10 µm thick 2H-C layer doped at 1 × 10¹⁶ cm⁻³ by GGA-PBEsol -> mixing enthalpy ΔH_mix relative to the binaries 22.8 meV/atom
KAcTe2 (space group Fm-3m), (111) surface by r2SCAN+rVV10 -> ionisation energy 3.88 eV
KCuZrTe3 (space group Cmcm) by r2SCAN+rVV10 -> volume per atom 28.9 Å3/atom
monoclinic Gd3PbPt2Y2 (space group C2/m, #12) by r²SCAN -> E_form -0.85 eV atom⁻¹
tetragonal LaPPt (space group I41md, #109) by r²SCAN -> magnetic moment 0.00 Bohr magnetons per atom
Be in Al10Ga20In6N36 by VASP (PBE+U) -> defect level position above Ev 0.6237 eV, log₁₀ Cp -4.51 cm³/s, peak temperature in deep level transient spectroscopy 246 K, PL energy 1.41 eV
ZrO2: monoclinic ZrO2 with 1 C and 1 Y added, and 1 Zr removed, in charge state −1, structure be8027 by r²SCAN -> energy change from the start -0.18 eV
NaTl2YF6 (space group Fm-3m) by r²SCAN -> E_form -3.12 eV atom⁻¹
orthorhombic Ir3La5Ni2 (space group Immm, #71) by r2SCAN+rVV10 -> magnetic moment 0.00 Bohr magnetons per atom
GeO2 doped to 10^15.5 cm⁻³ with aluminum, grown at 1000 °C in 10^0 bar of hydrogen with the anion chemical potential a fraction 1 of the way from the anion-poor to the anion-rich limit, and subsequently annealed at 1000 °C by our DFT code (r2SCAN) (remark: hydrogen from H2 or its compound with the anion, whichever gives it the lower chemical potential) -> 300 K Fermi level 0.246 eV, acceptor ionization energy 0.112 eV, supersaturation of the dopant -2.21 eV
hexagonal CaF6Th (space group P-6m2, #187) by r²SCAN -> mass per unit volume 6.20 g/cm³, energy above the lowest-energy combination of other phases 76 meV/atom, cohesive energy Ec 5.95 eV atom⁻¹
In2O3: In2O3 with 2 F and 1 H added, in charge state −1, structure 8f7739 by r²SCAN -> energy change from the start 0.09 eV
GaAs, doped with 10^18.36 cm⁻³ Be, grown at 500 °C with anion share 0.57 by HSE (33% exact exchange) defect energies in mass action (remark: an upper limit) -> log10 of the compensating charge concentration in cm⁻³ 12
rhombohedral AlCuGa (space group R-3m, #166) by r²SCAN -> bulk modulus B 101 GPa
triclinic BiF8Tl (space group P1, #1) by r2SCAN+rVV10 -> volume per atom 17.1 Å3/atom
CaBe2Ge2-type As2LaNi2 by r²SCAN -> volume per atom 17.0 Å3/atom